Simulation summary

Calculations on an O atom (bonded to 2 Ga and 1 Zn; 3.02 Å from the defect) at an O vacancy holding two H (charge 0; as two H on metals; the missing O was bonded to 1 In, 1 Ga and 2 Zn; nearest metals Zn at 2.0 Å, Zn at 2.0 Å, Ga at 2.5 Å, In at 2.8 Å and Zn at 3.1 Å) in a-In–Ga–Zn–O with cation ratio In:Ga:Zn = 2:1:2 with HSE06 on r2SCAN geometries (remark: such values missed their lab check; a learned potential made the glass; includes a lasting rearrangement of the glass) yield a quadrupole coupling C_Q of ¹⁷O of 5.98 MHz.

With hybrid DFT (HSE06), we obtain for the C$_{\mathrm{S}}$-V$_{\mathrm{S}}$ associate in molybdenite (MoS$_{2}$) (space group P6$_{3}$/mmc, hexagonal) (2H polytype, at the measured lattice, charge -2, C3v symmetry, local vibrational mode: the highest of 2, 2-fold degenerate) a harmonic wavenumber of 701 cm-1.

With PBEsol ΔSCF on r2SCAN+rVV10 geometries, we obtain for a Zr atom (in C6H18N3Zr; bonded to 3 N, and to 2 O of the surface) of reacted Zr(NMe2)4 (split into C6H18N3Zr (on Hf and O) and C2H7N (with H from the slab, with no bond to the surface)) on hydroxylated monoclinic HfO2(-111), with 2.3 terminal OH and 2.3 bridging OH per nm² (coverage 0.76 per nm²) (remark: not checked against measurements; other products may be lower; less sure for a transition metal in a compound) a core-level Zr 3d5/2 binding-energy shift (relative to Zr bonded to 4 N in gaseous Zr(NMe2)4) of 0.53 eV.

Calculations on an adlayer of atomic Rh on Rh(211) (1.07 nm² cell) with optB88-vdW//rev-vdW-DF2 (remark: not checked against measurements) yield a mean formation energy per adsorbate (0.9 per nm², against Rh(s)) of 0.38 eV, a mean formation energy per adsorbate (5.6 per nm², against Rh(s)) of 0.02 eV, a mean formation energy per adsorbate (11.2 per nm², against Rh(s)) of 0.02 eV and a mean formation energy per adsorbate (16.9 per nm², against Rh(s)) of 0.02 eV.

Calculations on an In atom (neighbours O at 2.13, 2.23, 2.24, 2.25, 2.26 and 2.29 Å; nearest metal Ga at 3.34 Å; 2.57 Å from the defect) at interstitial H (charge +1; as a hydroxyl; nearest metals In at 2.6 Å, Zn at 2.6 Å, In at 2.6 Å, In at 2.6 Å and In at 2.7 Å) in amorphous In-Ga-Zn oxide (In:Ga:Zn = 5:1:3) with LAK ΔSCF on r2SCAN geometries (remark: not checked against measurements; a learned potential made the glass; without the cell's charged background, about 0.2 eV higher per unit of positive charge) yield a core-level In 3d binding-energy shift (relative to its element's mean in the defect-free film) of 0.32 eV.

Calculations on the gas-phase dissociation GaMe(nBu) → GaMe + nBu with ωB97M-V//ωB97X-D3(BJ) (remark: not checked against measurements) yield a bond dissociation energy at 0 K of 1.19 eV.

With ωB97X-D3(BJ), we obtain for the reactant complex (RC) for the ligand-exchange reaction WF$_{6}$ + Al(C$_{2}$H$_{5}$)$_{3}$ → W(C$_{2}$H$_{5}$)F$_{5}$ + Al(C$_{2}$H$_{5}$)$_{2}$F in the gas phase (spin singlet) an entropy at 298 K and 1 bar relative to the separated reactants of -145.9 J/(mol K) and a total Hirshfeld charge on the first reactant's atoms of 0.19 e.

With DFT (r2SCAN), we obtain for the Cu$_{\mathrm{Mo}}$-V$_{\mathrm{Mo}}$ associate in Mo (space group Im$\bar{3}$m, cubic) (in the lowest-energy configuration along its migration path) (remark: the same calculation in PBEsol missed its lab check) a relaxation volume of -8.7 Å³.